DFT results

TiNbSi2P2 (P4mm, No. 99) by r2SCAN -> ε_2 at 0.5 eV excluding the intraband (Drude) term 19, ε_2 at 0.75 eV excluding the intraband (Drude) term 17, ε_2 at 1 eV excluding the intraband (Drude) term 17, ε_2 at 1.25 eV excluding the intraband (Drude) term 17, ε_2 at 1.5 eV excluding the intraband (Drude) term 13, ε_2 at 2 eV excluding the intraband (Drude) term 16
Hf3Ni2CuAl3 (P-62m, No. 189) by r2SCAN -> ε_2 at 0.5 eV excluding the intraband (Drude) term 20, ε_2 at 0.75 eV excluding the intraband (Drude) term 46, ε_2 at 1 eV excluding the intraband (Drude) term 35, ε_2 at 1.25 eV excluding the intraband (Drude) term 39, ε_2 at 1.5 eV excluding the intraband (Drude) term 31, ε_2 at 2 eV excluding the intraband (Drude) term 29
PdCu2Au (P4/mmm, No. 123) by r2SCAN -> ε_2 at 0.5 eV excluding the intraband (Drude) term 41, ε_2 at 0.75 eV excluding the intraband (Drude) term 15, ε_2 at 1 eV excluding the intraband (Drude) term 17, ε_2 at 1.25 eV excluding the intraband (Drude) term 28, ε_2 at 1.5 eV excluding the intraband (Drude) term 24, ε_2 at 2 eV excluding the intraband (Drude) term 16
Ni3IrTe8 (C2/m, No. 12) by r2SCAN+rVV10 -> ε_2 at 3 eV excluding the intraband (Drude) term 9.9, ε_2 at 5 eV excluding the intraband (Drude) term 6.2